Calculated properties

PBEsol on HSE06 geometries gives phosphorus at the carbon position neighboring vanadium at the silicon position in 4H-carborundum [P6$_{3}$mc] (4H polytype, charge +1, spin 1/2, on the quasi-cubic site of C and the quasi-cubic site of Si, about Cs symmetry, nucleus: Si with 4 C at 1.86 to 1.93 Å, 2.69 Å from the atom with the most spin, mean of 2 alike) (remark: the isotropic part lacks core polarization) an isotropic ²⁹Si hyperfine coupling a of -34.2 MHz and an axial ²⁹Si hyperfine coupling b (A∥ = a + 2b) of -1.16 MHz. r²SCAN+rVV10 gives a surface Hf atom (bonded to 6 O, and to O of the adsorbate; 1.6 Å below the adsorbate-free surface's top heavy atom) beside the adsorbed product of the step O-H* + O-Zr(OH)3* → (O)2Zr(OH)2* + H2O (earlier: ZrCl4 binds at O-H and loses Cl as HCl, then H2O replaces the grafted group's Cl with OH, releasing HCl (three times)) on hydroxylated monoclinic HfO2(-111), with 2.3 terminal OH and 2.3 bridging OH per nm² (coverage 0.76 per nm²) (remark: the product may have lower forms) a shortest bond length Hf-O of 2.05 Å, a longest bond length Hf-O of 2.31 Å and a bond length Hf-O (to the adsorbate) of 2.27 Å. optB88-vdW//rev-vdW-DF2 predicts that RuO4 adsorbed on Ru(10-15) precovered with 8.9 CO per nm² (1.35 nm² cell) (remark: the same calculation in rev-vdW-DF2 missed its lab check on clean surfaces; the layer rearranges into a higher form than its reference, and a lower one may exist; the search may have missed a lower arrangement of the layer) has an adsorption energy (negative if bound) of -3.86 eV. HSE06 on r²SCAN geometries predicts that an O atom (bonded to 2 In and 2 Zn; 3.53 Å from the defect) at an O vacancy holding one H (charge +1; as H on metal; the missing O was bonded to 2 Ga and 1 Zn; nearest metals Ga at 1.7 Å, Zn at 2.1 Å, Ga at 2.8 Å, Zn at 2.9 Å and In at 3.4 Å) in amorphous In-Ga-Zn-O (In:Ga:Zn = 2:1:2) (remark: such values missed their lab check; a learned potential made the glass; includes a lasting rearrangement of the glass) has a quadrupole coupling C_Q of ¹⁷O of 4.15 MHz. binary-encounter-Bethe (BEB) theory on G0W0 levels//ωB97X-D3(BJ) predicts that gaseous NbH3 (name: niobium trihydride) (remark: not checked against measurements; a structure keeps a stray imaginary mode) has a total electron-impact ionization cross section at 10 eV of 0.270 Å², a total electron-impact ionization cross section at 12 eV of 1.08 Å², a total electron-impact ionization cross section at 15 eV of 2.70 Å², a total electron-impact ionization cross section at 20 eV of 4.70 Å², a total electron-impact ionization cross section at 30 eV of 6.72 Å² and a total electron-impact ionization cross section at 50 eV of 7.78 Å². r²SCAN+rVV10 gives Pca2₁ HfO$_{2}$ with 6.25% Ca on cation sites, compensated by vacancies on 3.12% of O sites (ε = +2% (biaxial), (111) film, Hf$_{30}$Ca$_{2}$O$_{62}$ SQS supercell, uniform P reversal, oxygen moving across the cation planes via a Pbcm structure) (remark: this method missed its lab check; real films switch at far lower fields) an intrinsic coercive field from the path's steepest slope (forward) of 20.8 MV/cm and an intrinsic coercive field from the path's steepest slope (backward) of 19.2 MV/cm. PBEsol ΔSCF on r²SCAN+rVV10 geometries predicts that a Cl atom (bonded to Al) of intact adsorbed AlCl3 on α-quartz SiO2(10-10) with 7.6 vicinal silanols per nm² (coverage 0.76 per nm²) (remark: not checked against measurements) has a core-level Cl 2p3/2 binding-energy shift (relative to Cl bonded to Al in gaseous AlCl3) of -1.67 eV. optB88-vdW//rev-vdW-DF2 gives the reaction 3 Rh(Me-amd)(CO)2(g) + 2 Si2H6(g) → Rh3Si4(s) + 3 CH3NCCH2(g) + 3 HCN(g) + 6 CO(g) + 21/2 H2(g) (Me-amd: N,N'-dimethylacetamidinate) (remark: this method missed its lab check, putting depositions too far uphill) an electronic reaction energy of 8.32 eV, a reaction free energy with each gas at 1 bar (200 °C) of -4.51 eV, a reaction free energy with each gas at 1 bar (300 °C) of -6.77 eV and a reaction free energy with each gas at 1 bar (400 °C) of -9.04 eV. r²SCAN+rVV10 predicts that the band of the S-H stretch of hydrogen-bonded SH2 bonded to Zn (one mode per cell) at the reacting site before the step S-H* + SiMe3(NMe2) → S-SiMe3* + HNMe2 on zinc-blende ZnS(110), with one H2S for each top Zn, a third of them split into SH and H (1.2 nm² cell) has a harmonic wavenumber of 2242 cm-1 and a harmonic wavenumber with D in place of H of 1612 cm-1. LDA on r²SCAN+rVV10 geometries gives a freestanding ZrO$_{2}$ membrane with (010) faces and 6 cation layers, derived from the antipolar orthorhombic Pbca polymorph (both surfaces with 2 × (2 F in place of one O) per 51 Å² cell each, indexed to a 10.1 Å × 5.3 Å × 5.1 Å cell) (remark: not checked against measurements; the bare film is only metastable) an energy change from the bare film (per O replaced by 2 F, taking up HF and giving off H2O, negative if favorable) of -2.889 eV. HSE06-D3(BJ) on r²SCAN+rVV10 geometries gives a bilayer of MoSiGeN4 (N-Si-N-Mo-N-Ge-N from the bottom) on MoSi2N4 in AbBcBbA CaAbAaC stacking (stacking listed bottom to top, anions in uppercase, layers strained to a common in-plane lattice constant) (remark: not checked against measurements; sensitive to the layer spacing, which this method didn't relax) an energy relative to AbBcBbA BcCaCcB stacking of 0.06 meV per unit cell. HSE06 on r²SCAN geometries gives an In atom (bonded to 6 O; 2.65 Å from the defect) at interstitial H (charge +1; as a hydroxyl; nearest metals In at 2.6 Å, Zn at 2.7 Å, In at 2.8 Å, In at 2.8 Å and Ga at 2.9 Å) in amorphous In-Ga-Zn-O (In:Ga:Zn = 5:1:6) (remark: such values missed their lab check, which had only other elements; a learned potential made the glass) a quadrupole coupling C_Q of ¹¹⁵In of -342 MHz. r²SCAN+rVV10 gives (H3Si)3N adsorbed on pristine GaN(10-10) (undissociated, 1.01 molecules/nm²) (remark: not checked against measurements; at best metastable, as a reacted form is lower in r2SCAN+rVV10) an adsorption energy (negative if bound) of -1.17 eV. rev-vdW-DF2 gives an ordered monolayer of the thiol C18H38S (R-SH → RS* + H*, R = octadecyl, H* on a surface anion) on bare (0001) surface of α-Al$_{2}$O$_{3}$ (remark: not checked against measurements; a small difference, which magnifies errors) a reaction energy per added molecule (on going from 2.56 to 3.41 per nm², negative if favourable) of -3.0 eV and a reaction energy per added molecule (on going from 3.41 to 5.11 per nm², negative if favourable) of -2.6 eV. G0W0@ωB97X-D3(BJ)//ωB97X-D3(BJ) gives gaseous GaMe2(StBu) (name: (tert-butanethiolato)dimethylgallium) (remark: not checked against measurements) a binding energy of occupied level 2 (counted from the highest, with levels of like energy grouped) of 9.5 eV, a binding energy of occupied level 3 (counted from the highest, with levels of like energy grouped) of 10.0 eV, a binding energy of occupied level 4 (counted from the highest, with levels of like energy grouped) of 11.1 eV, a binding energy of occupied level 5 (counted from the highest, with levels of like energy grouped) of 12.1 eV, a binding energy of occupied level 6 (counted from the highest, with levels of like energy grouped) of 13.2 eV and a binding energy of occupied level 7 (counted from the highest, with levels of like energy grouped) of 13.5 eV. RPBE//rev-vdW-DF2 gives Rh(acac)(cod) adsorbed on Rh(211) precovered with 7.9 NH per nm² (1.78 nm² cell, acac: acetylacetonate, cod: 1,5-cyclooctadiene) (remark: the same calculation in rev-vdW-DF2 missed its lab check on clean surfaces) an adsorption energy (negative if bound) of 0.47 eV. r²SCAN on r²SCAN+rVV10 geometries gives the reaction Si-CH3 + CH3OH → Si-OCH3 + CH4 of one molecule with one Si-CH3 bond in porous methylated silica glass (SiCOH) containing two CH3 groups per three Si (modeled by Si$_{27}$C$_{18}$O$_{45}$H$_{54}$) (attack on Si bonded to 3 O and 1 C, cleaving one 1.85 Å bond to C that carries 3 H and 1 Si, at 111°, 111° and 112° to that bond, site chosen for low product energy) (remark: barely checked against measurements; the glass is a bond-switching model; probably about 0.2 eV too low, to judge by coupled cluster on molecules) a transition-state energy (relative to the free gas and the empty glass) of 2.06 eV and an activation barrier (from the molecule's lowest state beside the bond) of 2.30 eV. r²SCAN+rVV10//rev-vdW-DF2 predicts that the elementary step HCOOH* → CHOH* + O* on CH$_{2}$CHCH$_{2}$-covered Mo(321) with 2.7 preadsorbed CH$_{2}$CHCH$_{2}$ per nm² (1.11 nm² surface supercell) (remark: the same calculation in rev-vdW-DF2 missed its lab check on clean surfaces' barriers) has an activation barrier from the adsorbed reactant of 0.28 eV, a reverse activation barrier from the separately adsorbed products of 1.26 eV and an energy of the transition state less that on the clean surface, both relative to the gas of 0.01 eV. rev-vdW-DF2 predicts that Al(iPr-amd)(C$_{2}$H$_{5}$) on the Al-terminated Ni$_{2}$Al$_{3}$(10-11) surface (iPr-amd: N,N'-diisopropylacetamidinate) has a shortest bond from adsorbate Al to surface Al of 2.54 Å, a shortest bond from adsorbate C to surface Al of 2.07 Å, a shortest bond from adsorbate N to surface Al of 2.03 Å, a longest Al-C bond length within the adsorbate of 2.52 Å, a longest C-C bond length within the adsorbate of 1.54 Å and a Al-N bond length within the adsorbate of 1.98 Å. r²SCAN ΔSCF on r²SCAN+rVV10 geometries predicts that a C atom (bonded to 2 H, O and C) of intact adsorbed EtOH on adsorbate-free Ta(110) (adsorbed at an areal density of 0.81/nm²) (remark: at best metastable, as a reacted form is lower) has a core-level C 1s binding energy (from the Fermi level, calibrated to one measured line) of 286.60 eV. RPBE ΔSCF on r²SCAN+rVV10 geometries predicts that a Si atom (bonded to 3 Cl and Si; one of 2 alike) of intact adsorbed Si2Cl6 on adsorbate-free W(110) (adsorbed at an areal density of 0.88/nm²) (remark: not checked against measurements; at best metastable, as a reacted form is lower) has a core-level Si 2p3/2 binding-energy shift (relative to Si bonded to 3 Cl and Si in gaseous Si2Cl6, after adding the adsorbate-free surface's work function) of -1.86 eV. DFT-HSE06 predicts that interstitial O near the interface of orthorhombic Hf0.5Zr0.5O2(100) on amorphous SiO2 (1.0 Å into the amorphous SiO2 from interface 2, bonded to 1 O at charge +2, bonded to 1 Hf + 1 Si at charge -2, Fermi level at the VBM of orthorhombic Hf0.5Zr0.5O2, against O2 molecules) (remark: one site in one model; includes a wider rearrangement of the stack; the defect moves or rebonds away from this site; its depth differs with its charge; not checked against measurements) has a formation energy (charge +2) of -4.33 eV, a formation energy (charge -1) of 3.61 eV and a formation energy (charge -2) of 5.14 eV. r²SCAN molecular dynamics predicts that the recoil ejection of Al from the surface of clean (110) surface of aluminum (out-of-plane outward kick to Al, surface bonds 11 Al-Al, 1.28 Å below the highest atom, 0.90 nm² cell, T 0 K) (remark: this method missed its lab check on differences between elements' cohesive energies; it passes close to another atom; from the kinematics of one elastic head-on hit from behind, so not a sputtering threshold) has a minimum He ion energy to give the threshold recoil of 11.7 eV, a minimum Ne ion energy to give the threshold recoil of 5.38 eV, a minimum Ar ion energy to give the threshold recoil of 5.47 eV, a minimum Kr ion energy to give the threshold recoil of 7.14 eV, a minimum Xe ion energy to give the threshold recoil of 9.31 eV and a minimum electron energy to give the threshold recoil of 61.1 keV. harmonic transition-state theory on RPBE//rev-vdW-DF2 predicts that the reaction SiH3CH3* → CH3* + SiH3* on Ni-terminated δ-Ni2Si(100) (axes b < a < c) precovered with 7.6 CH3 per nm² (1.05 nm² cell) (remark: the layer rearranges into a higher form than its reference, and a lower one may exist; the search may have missed a lower arrangement of the layer; only an estimate, as no saddle converged) has a log10 of the backward rate constant in s⁻¹ (300 °C, per site at unit coverages) of 6.2 and a log10 of the reaction probability per collision from the gas (300 °C, if the layer doesn't block it) of -36.5. LAK on r²SCAN geometries predicts that a Ga atom (bonded to 4 O; 3.35 Å from the defect) at an O vacancy (charge +2; the missing O was bonded to 2 Ga and 1 Zn; nearest metals Zn at 2.8 Å, Ga at 2.9 Å, Ga at 3.0 Å, Zn at 3.0 Å and Ga at 3.3 Å) in amorphous gallium zinc oxide with an atomic Ga:Zn ratio of 1:2 (remark: such values missed their lab check; a learned potential made the glass; includes a lasting rearrangement of the glass) has a quadrupole coupling C_Q of ⁷¹Ga of 14.6 MHz. DD-r²SCAN predicts that a native phosphorus interstitial in gallium monophosphide (total magnetic moment 1 μB for q = 0 and 0 μB for q = -1) (remark: such values missed their lab check) has a vertical emission energy if radiative (electron capture at charge 0) of 0.75 eV, a vertical photoionization energy (electron release from charge -1) of 1.35 eV, a vertical emission energy if radiative (hole capture at charge -1) of 1.00 eV and a vertical photoionization energy (hole release from charge 0) of 1.60 eV. DFT-r2SCAN gives a Ga atom (bonded to 5 O; to 4 O without the defect; 3.79 Å from the defect) at an O vacancy holding one H (charge +1; as H on metal; the missing O was bonded to 1 Ga and 3 Zn; nearest metals Ga at 1.8 Å, Zn at 2.0 Å, Zn at 2.5 Å, Zn at 2.7 Å and Ga at 3.2 Å) in amorphous gallium zinc oxide with an atomic Ga:Zn ratio of 1:5 (remark: such values missed their lab check; a learned potential made the glass; the sign means little, as η is near 1) a quadrupole coupling C_Q of ⁷¹Ga of 8.2 MHz and a field-gradient asymmetry η of 0.93. DFT-r2SCAN gives a Zn atom (neighbours O at 1.97, 1.99 and 2.03 Å; H at 1.59 Å; nearest metal Zn at 2.75 Å; 1.59 Å from the defect) at an O vacancy with one H 3.9 Å away (charge -1; as H on metal; the missing O was bonded to 1 In and 3 Zn; the metals nearest to the vacant site are Zn at 1.5 Å, Zn at 1.7 Å, Zn at 1.8 Å, Zn at 2.6 Å and Zn at 2.9 Å) in amorphous indium zinc oxide with an atomic In:Zn ratio of 1:3 (remark: not checked against measurements; a learned potential made the glass; metals trap two of the electrons, and in HSE06 such forms are almost never as stable as charge +1; without the cell's charged background, about 0.2 eV higher per unit of positive charge; with the core hole its sign may differ) an initial-state Zn 1s binding-energy shift (relative to its element's mean in the defect-free film) of 0.19 eV and an initial-state Zn 1s binding-energy shift (relative to the same atom without the defect) of 0.33 eV. ωB97M-V/C-PCM//B3LYP-D4 predicts that Si–Si bond cleavage by water in the Si cluster model SiF$_{3}$-SiH$_{2}$OH in the aqueous phase (+3 explicit H2O, pure H2O, associative) (remark: this method missed its lab check) has a Gibbs energy barrier at 25 °C (largest rise from the reactants or any minimum reached first) of 88.2 kJ/mol and a log10 of the Eyring rate per bond in s⁻¹ (25 °C, in pure water) of -2.7. HSE06 ΔSCF on r²SCAN geometries gives a Ga atom (neighbours O at 1.81, 1.95 and 1.96 Å; H at 1.54 Å; nearest metal Ga at 3.11 Å; 1.54 Å from the defect) at an O vacancy holding one H (charge -1; as H on metal; the missing O was bonded to 3 Ga; nearest metals Ga at 1.9 Å, Ga at 2.2 Å, Ga at 2.5 Å, Ga at 2.5 Å and Ga at 2.9 Å) in amorphous indium gallium oxide with an atomic In:Ga ratio of 1:2 (remark: not checked against measurements; a learned potential made the glass; metals trap two of the electrons, and in HSE06 such forms are almost never as stable as charge +1; includes a lasting rearrangement of the glass; without the cell's charged background, about 0.2 eV higher per unit of positive charge) a core-level Ga 2p binding-energy shift (relative to its element's mean in the defect-free film) of -0.23 eV. HSE06-D3(BJ)//r²SCAN+rVV10 with a CCSD(T) cluster correction predicts that the reaction SnCl2(g) + H* → SnHCl2* (insertion in a surface bond) at a surface Sn atom next to Ge on H-terminated Ge(001)-(2×1) (surface cell area 2.56 nm²) (remark: not checked against measurements) has an adsorption energy before reaction (negative if bound) of -0.86 eV and a reaction energy (from the separated reactants to the product) of -0.88 eV. r²SCAN on rescaled PBEsol geometries predicts that an unsupported (111) film with a thickness of 1.13 nm, made of cubic platinum [Fm-3m] (5 atomic layers thick, top surface covered by an ordered fluorine overlayer at 7.5 atoms nm⁻², T = 300 K, current ∥ [10-1]) (remark: not checked against measurements) has a ballistic conductance per width (Fermi level shifted by -0.2 eV) of 21.7 G₀/nm, a ballistic conductance per width (Fermi level shifted by -0.1 eV) of 21.7 G₀/nm, a ballistic conductance per width (Fermi level shifted by +0.1 eV) of 17.0 G₀/nm and a ballistic conductance per width (Fermi level shifted by +0.2 eV) of 14.5 G₀/nm.